Computed values

[r²SCAN-D4/SMD//B3LYP-D4] cleavage of the Al–O bond of the aluminum silicate cluster model Al(OH)2(H2O)-OSi(OH)3 by H2PO4⁻ in water, 3 extra explicit H2O, [etchant] = 1 M, incoming ligand coordinates to the metal first (remark: this method missed its lab check; includes the metal's uptake of water; the metal may hold too few waters; forms with a further bridge, which can be much lower, were left out): relative Gibbs energy of the pre-reactive complex (25 °C, separated reactants as zero) = -40.3 kJ mol⁻¹, Gibbs energy of activation for TS1 measured from the separated reactants (Al-O formation and H transfer, 25 °C) = -13.9 kJ mol⁻¹, free energy of intermediate 1 (bond not yet cleaved, new ligand other than water bound to the metal) at 25 °C with respect to the separated reactants = -69.0 kJ mol⁻¹, relative Gibbs energy ΔG of INT2 (bond uncleaved, incoming non-water group bound to the metal, 25 °C, separated reactants as zero) = -33.8 kJ mol⁻¹, Gibbs energy ΔG of the Al–O bond-breaking transition state TS3 at 25 °C referenced to infinitely separated reactants = -25.0 kJ mol⁻¹, G(product complex) − G(separated reactants) at 25 °C = -51.8 kJ mol⁻¹
[r²SCAN-D4/SMD//B3LYP-D4] HF attack on an InCl2(H2O)-PH2 cluster representing InP with In–P bond rupture in aqueous medium, 3 extra explicit H2O, [etchant] = 1 M, incoming ligand coordinates to the metal first (remark: this method missed its lab check; includes the metal's uptake of water; the metal may hold too few waters): relative Gibbs energy of the pre-reactive complex (25 °C, separated reactants as zero) = 6.5 kJ mol⁻¹, Gibbs energy of activation for TS1 measured from the separated reactants (In-F formation and H transfer, 25 °C) = 21.0 kJ mol⁻¹, free energy of intermediate 1 (bond not yet cleaved, new ligand other than water bound to the metal) at 25 °C with respect to the separated reactants = 6.8 kJ mol⁻¹, TS2 free energy referenced to the free reactants (H-transfer step, T = 25 °C) = 48.1 kJ mol⁻¹, relative Gibbs energy ΔG of INT2 (bond uncleaved, incoming non-water group bound to the metal, 25 °C, separated reactants as zero) = -4.5 kJ mol⁻¹, Gibbs energy ΔG of the In–P bond-breaking transition state TS3 at 25 °C referenced to infinitely separated reactants = 14.1 kJ mol⁻¹
[ωB97M-V/C-PCM//B3LYP-D4] the aqueous cleavage of the Si-O bond of Si(NH2)3-OSiH3 (a cluster model of silicon oxynitride) by HF with H3O⁺, 3 further explicit waters, etchant at 1 mol/L, its parts already together, associative path (remark: this method missed its lab check): relative Gibbs energy of the pre-reactive complex (25 °C, separated reactants as zero) = -44.3 kJ mol⁻¹, relative Gibbs free energy of TS1 (Si-F bond forming and 2 H transfers, 25 °C, separated reactants set to zero) = -28.5 kJ mol⁻¹, Gibbs free energy of the first intermediate (adduct) relative to the separated reactants at 25 °C = -67.0 kJ mol⁻¹, relative Gibbs energy of the adduct INT2 (25 °C, separated reactants as zero) = -122.2 kJ mol⁻¹, free energy of the Si–O bond-forming transition state TS3 relative to the isolated reactants at 25 °C = -84.7 kJ mol⁻¹, Gibbs energy of the third reaction intermediate (adduct) minus the summed Gibbs energies of the individual reactants at 25 °C = -110.8 kJ mol⁻¹
[ωB97M-V/SMD//B3LYP-D4] Si–Si oxidation in Si(SiH3)2F–SiH3 (Si cluster model) by CH3COOOH(aq), stepwise oxidative pathway, 1 M etchant, 3 added explicit waters (remark: this method missed its lab check): relative Gibbs energy of the pre-reactive complex (25 °C, separated reactants as zero) = 22.5 kJ mol⁻¹, Gibbs energy of the addition intermediate at 25 °C measured from the isolated reactants = 45.3 kJ mol⁻¹, ΔG(isolated reactants → TS2) at 25 °C (Si-O formation, Si-Si and O-O cleavage and 2 H transfers in TS2) = 79.2 kJ mol⁻¹, G(product complex) − G(separated reactants) at 25 °C = -502.5 kJ mol⁻¹
[ωB97M-V/SMD//B3LYP-D4] rupture of the Si–N linkage of Si(NH2)2(OH)–NHSiH3 (a molecular model of silicon nitride) on reaction with the F⁻ ion in water, microsolvated by 3 extra waters, 1 mol/L etchant, associative route (remark: this method missed its lab check): relative Gibbs energy of the pre-reactive complex (25 °C, separated reactants as zero) = 28.4 kJ mol⁻¹, Gibbs free energy of the first transition state (Si-F bond formation) relative to the separated reactants at 25 °C = 49.3 kJ mol⁻¹, Gibbs free energy of the first intermediate (adduct) relative to the separated reactants at 25 °C = 36.9 kJ mol⁻¹, TS2 free energy referenced to the free reactants (H-transfer step, T = 25 °C) = 71.6 kJ mol⁻¹, relative Gibbs energy of the adduct INT2 (25 °C, separated reactants as zero) = 63.3 kJ mol⁻¹, ΔG‡ for Si-N cleavage with H transfer via TS3 measured from the separated reactants at 25 °C = 67.6 kJ mol⁻¹
[ωB97M-V/C-PCM//B3LYP-D4] Si–C scission (cluster: Si(OSiH3)2(OH)-CH3, model for: low-k OSG, etchant: aq. OH⁻), microsolvated by 3 extra waters, 1 mol/L etchant, associative route (remark: this method missed its lab check): relative Gibbs energy of the pre-reactive complex (25 °C, separated reactants as zero) = -9.7 kJ mol⁻¹, Gibbs energy of activation for TS1 measured from the separated reactants (Si-O formation and H transfer, 25 °C) = 50.4 kJ mol⁻¹, Gibbs energy of the addition intermediate at 25 °C measured from the isolated reactants = 22.1 kJ mol⁻¹, Gibbs free energy change ΔG on going from the separated reactants to the second TS (Si–C scission and hydrogen transfer) at 25 °C = 122.7 kJ mol⁻¹, G(product complex) − G(separated reactants) at 25 °C = -100.1 kJ mol⁻¹
[ωB97M-V/C-PCM//B3LYP-D4] HF2⁻ attack on a SiH2(OH)-Ge(GeH3)3 cluster representing SiGe with Si–Ge bond rupture in aqueous medium, microsolvated by 3 extra waters, 1 mol/L etchant, associative route (remark: this method missed its lab check): relative Gibbs energy of the pre-reactive complex (25 °C, separated reactants as zero) = 28.4 kJ mol⁻¹, relative Gibbs free energy of TS1 (Si-F bond forming and 2 H transfers, 25 °C, separated reactants set to zero) = 59.5 kJ mol⁻¹, Gibbs free energy of the first intermediate (adduct) relative to the separated reactants at 25 °C = 25.6 kJ mol⁻¹, relative free energy of the bond-cleaved second intermediate bearing a new group on its center (25 °C, sum of isolated reactants set to zero) = -1.9 kJ mol⁻¹, G_rel of the 3rd TS (H transfer, T = 25 °C, zero at separated reactants) = 6.8 kJ mol⁻¹, G(product complex) − G(separated reactants) at 25 °C = -71.4 kJ mol⁻¹
[ωB97M-V/SMD//B3LYP-D4] the aqueous cleavage of the Si-Si bond of SiF-Si under the dimer of a nine-atom cage cut from Si(100) and capped with H (a cluster model of silicon) by HF, 3 further explicit waters, etchant at 1 mol/L, associative path (remark: this method missed its lab check): relative Gibbs energy of the pre-reactive complex (25 °C, separated reactants as zero) = 31.5 kJ mol⁻¹, Gibbs energy of activation for TS1 measured from the separated reactants (Si-F formation and H transfer, 25 °C) = 52.4 kJ mol⁻¹, Gibbs energy of the addition intermediate at 25 °C measured from the isolated reactants = 47.3 kJ mol⁻¹, free-energy change at 25 °C on going from the separated reactants to the second transition state (in which Si–Si breaks and H is transferred) = 81.8 kJ mol⁻¹, G(product complex) − G(separated reactants) at 25 °C = -76.9 kJ mol⁻¹
[r²SCAN-D4/SMD//B3LYP-D4] OH⁻-induced Si–N scission of Si(OSiH3)2(NH2)-NHSiH3 (SiON cluster model) in water, microsolvated by 3 extra waters, 1 mol/L etchant, associative route (remark: this method missed its lab check): relative Gibbs energy of the pre-reactive complex (25 °C, separated reactants as zero) = 27.6 kJ mol⁻¹, Gibbs free energy of the first transition state (Si-O bond formation) relative to the separated reactants at 25 °C = 44.2 kJ mol⁻¹, Gibbs free energy of the first intermediate (adduct) relative to the separated reactants at 25 °C = 9.1 kJ mol⁻¹, TS2 free energy referenced to the free reactants (H-transfer step, T = 25 °C) = 32.5 kJ mol⁻¹, relative Gibbs energy of the adduct INT2 (25 °C, separated reactants as zero) = 30.9 kJ mol⁻¹, Gibbs energy ΔG of the Si–N bond-breaking transition state TS3 at 25 °C referenced to infinitely separated reactants = 33.2 kJ mol⁻¹
[r²SCAN-D4/SMD//B3LYP-D4] Zr–N bond scission in Zr(OH)3-NHZr(OH)3 (oxidized Zr nitride surface cluster) by aqueous H2O2 with retention of the O–O bond, 3 extra explicit H2O, [etchant] = 1 M, incoming ligand coordinates to the metal first (remark: this method missed its lab check; includes the metal's uptake of water; the metal may hold too few waters; forms with a further bridge, which can be much lower, were left out): relative Gibbs energy of the pre-reactive complex (25 °C, separated reactants as zero) = -127.6 kJ mol⁻¹, free energy of intermediate 1 (bond not yet cleaved, new ligand other than water bound to the metal) at 25 °C with respect to the separated reactants = -140.5 kJ mol⁻¹, TS2 free energy vs. free reactants (2 H transfers, 25 °C) = -99.9 kJ mol⁻¹, relative Gibbs energy ΔG of INT2 (bond uncleaved, incoming non-water group bound to the metal, 25 °C, separated reactants as zero) = -160.1 kJ mol⁻¹, ΔG of INT3 vs. separated reactants (bond intact, new ligand other than H2O on the metal, 25 °C) = -162.1 kJ mol⁻¹, G(product complex) − G(separated reactants) at 25 °C = -205.7 kJ mol⁻¹
[PBE0-D3(BJ)/SMD//B3LYP-D4] the aqueous cleavage of the Si-N bond of Si(NH2)(OH)2-NH2 (a cluster model of silicon nitride) by F⁻, 3 further explicit waters, etchant at 1 mol/L, associative path (remark: this method missed its lab check): relative Gibbs energy of the pre-reactive complex (25 °C, separated reactants as zero) = 14.4 kJ mol⁻¹, Gibbs free energy of the first transition state (Si-F bond formation) relative to the separated reactants at 25 °C = 58.7 kJ mol⁻¹, Gibbs free energy of the first intermediate (adduct) relative to the separated reactants at 25 °C = 36.4 kJ mol⁻¹, TS2 free energy referenced to the free reactants (H-transfer step, T = 25 °C) = 42.0 kJ mol⁻¹, relative Gibbs energy of the adduct INT2 (25 °C, separated reactants as zero) = 30.8 kJ mol⁻¹, Gibbs energy of the third reaction intermediate (adduct) minus the summed Gibbs energies of the individual reactants at 25 °C = 24.8 kJ mol⁻¹
[PBE0-D3(BJ)/SMD//B3LYP-D4] the aqueous cleavage of the Si-Si bond of SiH2(OH)-SiH2OH (a cluster model of silicon) by OH⁻, 3 further explicit waters, etchant at 1 mol/L, associative path (remark: this method missed its lab check): relative Gibbs energy of the pre-reactive complex (25 °C, separated reactants as zero) = -22.3 kJ mol⁻¹, Gibbs energy of activation for TS1 measured from the separated reactants (Si-O formation and H transfer, 25 °C) = 19.6 kJ mol⁻¹, Gibbs free energy of the first intermediate (adduct) relative to the separated reactants at 25 °C = 12.1 kJ mol⁻¹, Gibbs energy change from the separated reactants to transition state 2 (Si–Si bond scission) at 25 °C = 33.4 kJ mol⁻¹, relative free energy of the bond-cleaved second intermediate bearing a new group on its center (25 °C, sum of isolated reactants set to zero) = 3.3 kJ mol⁻¹, G_rel of the 3rd TS (H transfer, T = 25 °C, zero at separated reactants) = 6.5 kJ mol⁻¹